InGaZnO₄ with an amorphous structure, Zn atom (bonded to 4 O; 3.60 Å from the defect) at an O vacancy holding one H (charge -1; as H on metal; the missing O was bonded to 2 Ga and 1 Zn; nearest metals Zn at 1.6 Å, Ga at 1.8 Å, Ga at 1.9 Å, Zn at 3.2 Å and In at 3.3 Å) | r2SCAN (remark: not checked against measurements; a learned potential made the glass; it may ionize in a larger cell; metals trap two of the electrons, and in HSE06 such forms are almost never as stable as charge +1; without the cell's charged background, about 0.2 eV higher per unit of positive charge; with the core hole its sign may differ) | initial-state Zn 1s core-level binding energy shift relative to the Zn average in the defect-free film: 0.06 eV | change in the atom's initial-state Zn 1s binding energy on introducing the defect: 0.13 eV
single Cl_Mo defect on a site 0.7 Å under the stepped (321) surface of Mo, Cl shifts off the site during geometry optimization | r2SCAN+rVV10 on rescaled rev-vdW-DF2 geometries (remark: the same calculation in rev-vdW-DF2 missed its lab check on pure metals; run without spin, though it may be magnetic; metastable, as the impurity lies lower away from the site) | energy to replace one molybdenum atom with chlorine, referred to gaseous HCl less half a molecule of H₂ and to solid molybdenum: -0.81 eV | segregation energy relative to the equivalent site 4.0 Å below the surface (negative if this site is favored): -4.91 eV
antiparallel bilayer of WS2 on MoS2 with its upper layer shifted 1/6 of the cell's long diagonal from AbA AcA stacking, sites lettered from the bottom, anions in capitals, strained to a common lattice, AbA BaB is at 1/3 | r2SCAN+rVV10 (remark: not checked against measurements) | ΔE relative to AbA BaB stacking: 42.78 meV per unit cell | interlayer gap Δz between the interfacial atomic planes: 3.451 Å | electrostatic potential of the top vacuum region relative to the bottom one: 20.1 mV
tetragonal (P42/nmc) phase of HfO₂ doped with Nd on 6.25% of cation sites, with 1.56% of the O sites vacant for charge compensation, zero external stress, random alloy modelled by one Hf₃₀Nd₂O₆₃ SQS | HSE06 on r2SCAN+rVV10 geometries (remark: not checked against measurements; the tetragonal cell is distorted, and is tetragonal only on average; 4f levels left out) | calculated band gap (counting any defect levels): 5.90 eV
free-standing (011) slab of polar orthorhombic (Pca21) HfO₂ with 8 cation layers, polar axis [001], (1×2) surface cell of 74 Å² with 3 × (F⁻ adsorbed on the P+ surface, F substituted for O on the P− surface) | r2SCAN+rVV10 (remark: not checked against measurements; includes the effect of the field from its faces' net charge; it may have no barrier to the lower form; only metastable) | slab excess energy over the bulk crystal and isolated HF and H₂O at 0 K, divided by the combined area of both faces: 1.014 J m-2 | excess energy over the bulk monoclinic (P21/c) polymorph and free HF and H₂O molecules at 0 K: 338.5 meV per cation | energy relative to the most stable structure found for this film: 15 meV per cation
the gas-phase dissociative ionization e⁻ + InHMeCl → InMeCl⁺ + H + 2 e⁻ | r2SCAN-D4//ωB97X-D3(BJ) (remark: not checked against measurements) | E_th (thermochemical, 0 K): 9.80 eV
RuO(CH2CHCH2) adsorbed on Ru(0001) | optB88-vdW//rev-vdW-DF2 (remark: the same calculation in rev-vdW-DF2 missed its lab check) | formation energy referenced to solid Ru and gas-phase CH₄, H₂O and H₂: 2.65 eV
Al(N(CH3)2)2(Me-amd) adsorbed on Al-terminated RuAl(100), Me-amd: N,N'-dimethylacetamidinate | rev-vdW-DF2 (remark: this method missed its lab check on binding energies) | adsorption free energy in the harmonic approximation at 200 °C and 10 Pa: -0.89 eV | adsorption free energy in the harmonic approximation at 300 °C and 10 Pa: -0.49 eV | adsorption free energy in the harmonic approximation at 400 °C and 10 Pa: -0.09 eV
4H-SiC in P63mc, Cl on C's site next to a vacancy of Si, 4H polytype, charge 0, spin 1/2, on the hexagonal site of C and the quasi-cubic site of Si, about C1 symmetry, nucleus: Si with 4 C at 1.83 to 1.90 Å, 1.83 Å from the atom with the most spin | PBEsol on HSE06 geometries (remark: the isotropic part lacks core polarization) | A_iso(²⁹Si): 21.3 MHz | A_dip(²⁹Si) (A∥ = A_iso + 2A_dip): 0.43 MHz
gas-phase dissociative ionization e⁻ + AlH2(SiMe3) → AlH(SiMe3) + H⁺ + 2 e⁻ | B2GP-PLYP-D3(BJ)//ωB97X-D3(BJ) (remark: not checked against measurements) | E_th (thermochemical, 0 K): 16.96 eV
D022 VNi₃ | RPBE (remark: not checked against measurements) | (ρ₀λ)_a, constant mean free path: 12.4 ×10⁻¹⁶ Ω m² | ρ₀λ product along c (constant mean free path approximation): 12.1 ×10⁻¹⁶ Ω m² | product of bulk resistivity and electron mean free path, averaged over current directions, with constant mean free path: 12.3 ×10⁻¹⁶ Ω m²
the gas-phase dissociation AuMe(CO)⁻ → AuMe⁻ + CO | ωB97M-V//ωB97X-D3(BJ) (remark: not checked against measurements) | D(0 K): 0.98 eV
bare rutile TiO2(110), ordered monolayer of the thiol C12H26S (R-SH → RS* + H*, R = dodecyl, H* on a surface anion) | BEEF-vdW on rev-vdW-DF2 geometries (remark: this kind of calculation missed its lab check; sensitive to the slab's thickness; at one density or more, not every molecule is bonded to the surface; at one density or more, protons moved, so the layer isn't quite the equation's product) | surface density that minimises the energy per adsorbed molecule (2.61, 3.49 and 5.23 compared): 2.61 molecules/nm²
W(110) (clean surface), reaction C4H7O* + H2O → butanal + OH* at a full inhibitor layer of butanal (bound by butanal → C4H7O* + ½ H2; 4.0 per nm²), 1.48 nm² surface unit cell, gas-phase pressure of 10 Pa | transition-state theory on rev-vdW-DF2//r2SCAN+rVV10 (remark: r2SCAN+rVV10 missed its lab check on layers' densities and losses; a higher saddle may lie on the way; other bonds change too; the loss may only thin the layer) | log10(r_net / s⁻¹) per site at 150 °C, competing reactions neglected: -8.9 | log10(r_net / s⁻¹) per site at 250 °C, competing reactions neglected: -7.1 | log10(r_net / s⁻¹) per site at 350 °C, competing reactions neglected: -5.9 | log10(r_net / s⁻¹) per site at 450 °C, competing reactions neglected: -5.0
orthorhombic SrIr₂B₂ in Fddd, orthorhombic, crystal structure from r²SCAN, cell edges a, b, c in order of increasing length | PBEsol | ballistic conductance per unit area across the (001) plane: 0.137 ×10¹⁵ S/m² | ballistic conductance per unit area across the (100) plane: 0.182 ×10¹⁵ S/m² | ballistic conductance per unit area across the (010) plane: 0.243 ×10¹⁵ S/m² | ballistic conductance per unit area across the (110) plane: 0.200 ×10¹⁵ S/m² | ballistic conductance per unit area across the (101) plane: 0.186 ×10¹⁵ S/m² | ballistic conductance per unit area across the (011) plane: 0.211 ×10¹⁵ S/m²
ferroelectric orthorhombic phase of HfO₂ with 6.25% Ce on cation sites, the dopants filling neighbouring cation layers perpendicular to [010] one after another, zero stress, Hf₃₀Ce₂O₆₄ supercell, homogeneous polarization switching via the tetragonal phase | HSE06 on r2SCAN+rVV10 geometries (remark: not checked against measurements) | transition-state energy for polarization switching, relative to the initial polar state: 68.6 meV per formula unit
ferroelectric orthorhombic (Pca2_1) Hf₀.₅Zr₀.₅O₂ with 1.56% uncompensated oxygen vacancies (per O site), ε = -2% (biaxial), (001) film, Hf₁₆Zr₁₆O₆₃ SQS supercell, uniform P reversal, oxygen moving across the cation planes via a Pbcm structure | r2SCAN (remark: the same calculation in r2SCAN+rVV10 missed its lab check; real films switch at far lower fields) | theoretical intrinsic coercivity from the steepest slope of the polarization-reversal path, forward: 19.3 MV/cm | theoretical intrinsic coercivity from the steepest slope of the polarization-reversal path, backward: 19.3 MV/cm
a-Si₃N₄ slab terminated by NH₂ (4.3 nm⁻²) and NH (4.3 nm⁻²), MoO2Cl2 adsorbed on a full inhibitor layer of 2,2,6,6-tetramethyl-3,5-heptanedione (enol) (bound by Hthd + NH2* → C11H19O2* + NH3; 1.7 per nm²), 1.16 nm² surface unit cell, gas-phase pressure of 10 Pa | transition-state theory on r2SCAN+rVV10 (remark: not checked against measurements; one patch of a glass that a learned potential made; the slab has a lower form; with estimated vibrations) | log10 of the equilibrium fractional coverage by the intact molecule at 400 °C, ignoring reactions: -10.3
the reaction Rh(CH2CHCH2)2* + H* → Rh(CH2CHCH2)* + CH3CHCH2* on Si-terminated MnP-type RhSi(011) (axes b < a < c) | r2SCAN+rVV10//rev-vdW-DF2 (remark: the same calculation in rev-vdW-DF2 missed its lab check; the saddle is only one stage's, and another may be higher; DFT didn't follow the whole path) | activation energy E_a (reference: reactants adsorbed separately): 1.05 eV
thermal ALD of Rh on Rh(211) from [RhCl(PF3)2]2, then O2, doses: 10 Pa for 2 s then 100 Pa for 10 s, with 5 s purges | a mean-field microkinetic model on r2SCAN+rVV10//rev-vdW-DF2 (worse than guessing on published processes) (remark: this model missed its lab check; every site acts as a step edge in the model; saturation is unsure, as dense layers rebuild the surface; the slab's lower magnetic state isn't used; no growth of Rh, with solid RhO2 favoured; that may be false, as this functional puts deposition too far uphill) | net Rh gain per ALD cycle at a substrate temperature of 200 °C: 0.00 atoms/nm² | net Rh gain per ALD cycle at a substrate temperature of 300 °C: 0.00 atoms/nm² | net Rh gain per ALD cycle at a substrate temperature of 400 °C: 0.00 atoms/nm²
hexagonal Ti₅CuSb₃ in P6₃/mcm, hexagonal, cell and coordinates from the r²SCAN meta-GGA | r2SCAN + Boltzmann transport with a constant relaxation time (remark: this method missed its lab check on Hall coefficients for a constant mean free path; so anisotropic that a polycrystal's value can lie far from the mean) | ordinary low-field Hall coefficient R_H for B ∥ a at 295 K (negative for electrons): 6.42 ×10⁻¹⁰ m³/C | low-field ordinary Hall coefficient R_H at 295 K for B ∥ c: -16.6 ×10⁻¹⁰ m³/C | orientation-averaged normal Hall coefficient at 295 K (low field, negative for n-type conduction): -1.26 ×10⁻¹⁰ m³/C
the reaction CH3* → CH2* + H* on Ru/Si-terminated CsCl-type RuSi(110) | rev-vdW-DF2 (remark: not checked against measurements) | Δ_rE for separately adsorbed species: 0.42 eV
orthorhombic TaPd₂ in Immm, orthorhombic | r2SCAN+SOC (remark: not checked against measurements) | S_F, summed over both spins: 31.5 Å⁻² | average Fermi velocity: 5.91 ×10⁵ m/s | density of states at the Fermi level: 0.573 states/(eV atom)
an isolated pair of neutral Rh and Pb atoms, lowest electronic state found, relative to the separate atoms | scalar-relativistic ωB97M-V (remark: not checked against measurements) | potential energy of interaction with the atoms 0.4 Å apart: 8234.4 eV | potential energy of interaction with the atoms 0.45 Å apart: 5751.3 eV | potential energy of interaction with the atoms 0.5 Å apart: 4144.1 eV | potential energy of interaction with the atoms 0.6 Å apart: 2307.7 eV | potential energy of interaction with the atoms 0.7 Å apart: 1335.8 eV | potential energy of interaction with the atoms 0.8 Å apart: 790.1 eV
cubic TiN (titanium nitride) in Fm-3m, cubic, vacancy-mediated Au diffusion, substitutional on the N site, paired with V_N | RPBE on r2SCAN geometries (remark: not checked against measurements; activation energies built on it missed their lab check) | migration barrier in all three dimensions: 3.09 eV | highest saddle-point energy for solute jumps, relative to the most stable solute–vacancy pair: 2.05 eV
Te-doped 3C-SiC (F-43m) with 3.12% of the C sites substituted (1.5×10²¹ cm⁻³), neutral dopants on a regular lattice, r2SCAN cell of the dopant-free crystal, SOC off | LAK on r2SCAN geometries (remark: not checked against measurements) | change in energy with doping of the lowest level arising from valence band edge splitting: -0.767 eV | SW of the lowest VBM sublevel: 11 % | change in energy with doping of the next-to-lowest level arising from valence band edge splitting: 0.074 eV | spectral weight carried by the second-lowest component of the split valence band maximum: 86 %
a-InGaZnO (In:Ga:Zn = 4:2:3), O atom (of a hydroxyl; neighbours Zn at 1.98 Å (which has 5 O), In at 2.23 Å (5 O), In at 2.38 Å (6 O); H at 0.973 Å; 0.97 Å from the defect) at interstitial H (charge -1; as a hydroxyl; nearest metals Zn at 2.4 Å, In at 2.6 Å, In at 2.6 Å, In at 3.0 Å and In at 3.0 Å) | r2SCAN (remark: such values missed their lab check; a learned potential made the glass; it may ionize in a larger cell; metals trap two of the electrons, and in HSE06 such forms are almost never as stable as charge +1; includes a lasting rearrangement of the glass; the sign means little, as η is near 1) | oxygen-17 quadrupolar coupling C_Q: -6.06 MHz | electric field gradient asymmetry parameter: 0.94
Ti-substituted Pca2₁ Hf₀.₅Zr₀.₅O₂, 3.12% of cation sites, zero external stress, random alloy modelled by one Zr₁₆Hf₁₅TiO₆₄ SQS | HSE06 | mean static dielectric constant at fixed strain: 23.9 | κ along the long axis a (static, fixed strain): 20.6 | static dielectric constant along b at fixed strain: 25.8 | κ along the polar axis c (static, fixed strain): 25.3
oxygen vacancy in amorphous indium–gallium–zinc oxide (In:Ga:Zn atomic ratio 3:1:1), sample average, E_F set to the CBM, μ = ½E(O₂) | HISS (remark: a learned potential made the glass; not checked against measurements) | sum of the lowest formation energy and the long-range migration barrier, charge +2: 4.08 eV
single W adatom on uncoated InP(110), adsorbate–surface reactions permitted | rev-vdW-DF2 (remark: the same calculation in r2SCAN+rVV10 missed its lab check; it reacts with the surface, and a lower structure may well be missing) | −E_ads, relative to the free atom (positive for stable adsorption): 6.10 eV
tetragonal Cu₂As in P4/nmm, tetragonal | PBEsol (remark: not checked against measurements) | square of the intraband plasma energy along the a axis: 45.6 eV² | square of the intraband plasma energy along the c axis: 31.4 eV²
polar orthorhombic (Pca21) ZrO2 with Al on 6.25% of the cation sites, compensating vacancies on 1.56% of the O sites and uncompensated vacancies on 3.12% of the O sites, stress-free, one quasi-random Zr30Al2O61 cell, uniform polarization reversal with oxygen crossing the cation planes, through Pbcm | PBEsol (remark: not checked against measurements) | transition-state energy for polarization switching, relative to the initial polar state: 134.3 meV per formula unit | energy difference between the reversed and initial states at fixed dopant positions: 48.5 meV per formula unit | switched charge density along c divided by two (P_s): 70.0 μC cm⁻²